compound	symmetry	system	theory	remark	result	experimental value
Ru$_{3}$Rh	P6$_{3}$/mmc	-	r2SCAN	-	compression modulus 328 GPa	-
Bi$_{2}$Zr$_{4}$O$_{11}$	C2/c	-	r2SCAN	-	magnetization M 0.00 Bohr magnetons per atom	-
TaS$_{3}$	C2/m	-	r2SCAN	-	compression modulus 28 GPa	-
BaNb$_{2}$O$_{6}$	Pbam	-	r2SCAN	-	magnetization M 0.00 Bohr magnetons per atom	-
CuAlSnSe$_{4}$	I$\bar{4}$	-	HSE06	-	computed E$_{g}$ 1.58 eV	CuAlSnSe4 (tetragonal): band gap 1.9 eV
LaPdAg2	I4/mmm	(101) surface	r2SCAN	-	surface formation energy 0.85 J m⁻²	-
YWN$_{2}$	P$\bar{1}$	-	r²SCAN+rVV10	-	compression modulus 264 GPa	-
CsCu3O2	P-3m1	(0001) surface	r²SCAN+rVV10	-	ionization potential 2.14 eV	-
Hf2TiN	P63/mmc	(10-12) surface	r2SCAN	-	workfunction 3.85 eV	-
Sc6FeAs2	P-62m	-	PBEsol	-	volume 19.0 Å³ per atom	-
Sr$_{2}$AlO$_{3}$F	P4/nmm	-	r2SCAN	-	enthalpy of formation -3.43 eV atom⁻¹	-
orthorhombic GeS$_{2}$	-	interstitial chlorine	r²SCAN, against HSE06's band edges	relaxed again to a c axis 8% longer than its try's	donor ionization energy ΔE$_{D}$ from the conduction band edge 1.99 eV; E$_{A}$ − E$_{V}$ 1.58 eV; trap depth of the deepest defect level, relative to the nearest band edge 1.58 eV	-